| Compound | Space group | System | Method | Result |
|---|---|---|---|---|
| Be₇HgTe₈ | P4̄2m | interstitial H | the study of a defect (r2SCAN, against HSE06's band edges) | formation energy of the defect with the Fermi level at mid-gap, under growth conditions that favour it 1.73 eV |
| B₆AsP₅ | P3m1 | interstitial H | the study of a defect (r2SCAN, against HSE06's band edges) | formation energy of the defect with the Fermi level at mid-gap, under growth conditions that favour it 3.15 eV |
| double perovskite WCaSr₂O₆ | P2₁/c | interstitial Ru | the study of a defect (r2SCAN, against HSE06's band edges) | formation energy of the defect with the Fermi level at mid-gap, under growth conditions that favour it 3.97 eV; Ru_i formation energy (E_F at midgap, elemental Ru reference) 3.97 eV |
| Zn₂P₂O₇ | C2/c | substitutional N impurity at the O site | the study of a defect (r2SCAN, against HSE06's band edges) | formation energy of the defect with the Fermi level at mid-gap, under growth conditions that favour it 1.11 eV |
| BeHgTe₂ | I4̄2d | substitutional As impurity at the Te site | the study of a defect (r2SCAN+rVV10, against HSE06's band edges) | formation energy of the defect with the Fermi level at mid-gap, under growth conditions that favour it 0.08 eV |
| NbTaLi₂O₄ | P6̄m2 | interstitial H | the study of a defect (r2SCAN, against HSE06's band edges) | formation energy of the defect with the Fermi level at mid-gap, under growth conditions that favour it 2.38 eV |
| La₂BaO₄ | Fd3̄m | interstitial H | the study of a defect (r2SCAN, against HSE06's band edges) | formation energy of the defect with the Fermi level at mid-gap, under growth conditions that favour it 0.69 eV |
| YScS3 | Pnma | Mg on Sc's site | the study of a defect (r2SCAN, against HSE06's band edges, with one trapped carrier's self-interaction removed) | formation energy of the defect with the Fermi level at mid-gap, under growth conditions that favour it -0.12 eV |
| Cd₂PI | Pna2₁ | substitutional Na impurity at the Cd site | the study of a defect (r2SCAN, against HSE06's band edges, with one trapped carrier's self-interaction removed) | formation energy of the defect with the Fermi level at mid-gap, under growth conditions that favour it 1.68 eV |
| CdMg₃S₄ | Pmn2₁ | substitutional Li impurity at the Mg site | the study of a defect (r2SCAN, against HSE06's band edges, with one trapped carrier's self-interaction removed) | formation energy of the defect with the Fermi level at mid-gap, under growth conditions that favour it 0.30 eV |
| Zn2GaVN4 | Pbca | C on N's site | the study of a defect (r2SCAN, against HSE06's band edges) | formation energy of the defect with the Fermi level at mid-gap, under growth conditions that favour it 2.39 eV |
| SbAs₂I₉ | P3 | substitutional Ge impurity at the As site | the study of a defect (r2SCAN+rVV10, against HSE06's band edges, with one trapped carrier's self-interaction removed) | formation energy of the defect with the Fermi level at mid-gap, under growth conditions that favour it -0.08 eV |
| AlBePTe | R3m | substitutional Si impurity at the P site | the study of a defect (r2SCAN, against HSE06's band edges) | formation energy of the defect with the Fermi level at mid-gap, under growth conditions that favour it 0.84 eV |
| SnKBr₃ | Pnma | K-site vacancy | the study of a defect (r2SCAN, against HSE06's band edges) | formation energy of the defect with the Fermi level at mid-gap, under growth conditions that favour it -0.43 eV |
| SnZn₂SiN₄ | Pc | substitutional Al impurity at the Si site | the study of a defect (r2SCAN+rVV10, against HSE06's band edges, with one trapped carrier's self-interaction removed) | formation energy of the defect with the Fermi level at mid-gap, under growth conditions that favour it 0.89 eV |
| wurtzite BeO | P63mc | interstitial Ne | the study of a defect (r2SCAN, against HSE06's band edges) | formation energy of the defect with the Fermi level at mid-gap, under growth conditions that favour it 7.24 eV; interstitial formation energy at mid-gap (elemental reference) 7.24 eV |